First-principles data

An ordered monolayer of the phosphonic acid C10H6F17O3P (R-PO(OH)2 → RPO3H* + ½ H2, R = 1H,1H,2H,2H-perfluorodecyl) on bare Ir(111) (3.14 molecules per nm², 2 per cell) was studied in rev-vdW-DF2 (remark: this kind of calculation missed its lab check; such tilts were far too large), where its mean tilt angle θ of the tails relative to the surface normal equals 45 deg.
An ordered monolayer of the sulfonic acid C10H5F17O3S (R-SO3H → RSO3* + H*, R = 1H,1H,2H,2H-perfluorodecyl, H* on a surface anion) on bare monoclinic ZrO2(-111) (3.38 molecules per nm², 3 per cell) was studied in rev-vdW-DF2 (remark: this kind of calculation missed its lab check; such tilts were far too large), where its mean tilt angle θ of the tails relative to the surface normal equals 35.3 deg.
Within rev-vdW-DF2, an ordered monolayer of the thiol C6H6S (R-SH → RS* + ½ H2, R = phenyl) on clean Ni(111) single-crystal surface (3.85 molecules per square nanometre, with 2 in the computational cell) (remark: this kind of calculation missed its lab check; such tilts were far too large; a ring has leant over, and binds through its carbons) is found to have a mean tilt angle θ of the tails relative to the surface normal of 48 deg.
Within rev-vdW-DF2, an ordered monolayer of the thiol C4H10S (R-SH → RS* + ½ H2, R = butyl) on clean Pd(111) single-crystal surface (4.36 molecules per square nanometre, with 2 in the computational cell) (remark: this kind of calculation missed its lab check; r2SCAN+rVV10's magnetism here may be an artefact; such tilts were far too large) is found to have a mean tilt angle θ of the tails relative to the surface normal of 44.5 deg.
Within rev-vdW-DF2, an ordered monolayer of the amine C8H19N (R-NH2 → RNH2*, R = octyl) on bare β-Ga2O3(010) (2.91 molecules per nm², 2 per cell) (remark: this kind of calculation missed its lab check; such tilts were far too large; includes a rearrangement of the surface) is found to have a mean tilt angle θ of the tails relative to the surface normal of 62.5 deg.
An ordered monolayer of the carboxylic acid C19H38O2 (R-COOH → RCOO* + ½ H2, R = octadecyl) on clean Re(0001) single-crystal surface (4.36 molecules per square nanometre, with 2 in the computational cell) was studied in rev-vdW-DF2 (remark: this kind of calculation missed its lab check; such tilts were far too large), where its mean tilt angle θ of the tails relative to the surface normal equals 40 deg.
Within rev-vdW-DF2, an ordered monolayer of the alkene C14H28 (Ge-H* + R-CH=CH2 → Ge-CH2CH2R*, R = dodecyl) on Ge(111) with every atop Ge site capped by one H atom (4.81 molecules per square nanometre, with 2 in the computational cell) (remark: this kind of calculation missed its lab check; such tilts were far too large) is found to have a mean tilt angle θ of the tails relative to the surface normal of 34.5 deg.
An ordered monolayer of the carboxylic acid C13H26O2 (R-COOH → RCOO* + H*, R = dodecyl, H* on a surface anion) on bare (10-10) surface of AlN (4.32 molecules per square nanometre, with 2 in the computational cell) was studied in rev-vdW-DF2 (remark: this kind of calculation missed its lab check; such tilts were far too large), where its mean tilt angle θ of the tails relative to the surface normal equals 37.5 deg.